First-principles data

With HSE06 hybrid DFT, we obtain for AlGa3NAs3 in Pm a density of states within about 0.2 eV of the Fermi energy of 0.014 states/eV per atom. With DFT-LDA, we obtain for BaMg3 in P63/mmc a density of states within about 0.2 eV of the Fermi energy of 1.002 states/eV per atom. With HSE06 hybrid DFT, we obtain for CaLa2Zn in P4/mmm a density of states within about 0.2 eV of the Fermi energy of 0.662 states/eV per atom, an average Fermi velocity of 3.173 10⁵ m/s, a G_VRH of 19.77 GPa, an isotropic Young's modulus in the Voigt–Reuss–Hill (VRH) scheme of 47.99 GPa, a single-crystal elastic constant C11 of 57.43 GPa and a single-crystal elastic constant C12 of 20.62 GPa. With HSE06 hybrid DFT, we obtain for HfIrCu in Cmcm (-1.6% biaxial strain in the (010) plane) a density of states within about 0.2 eV of the Fermi energy of 0.447 states/eV per atom, a strain energy of 7.332 meV atom⁻¹ and a ⟨σ∥⟩ (tension positive) of -4.627 GPa.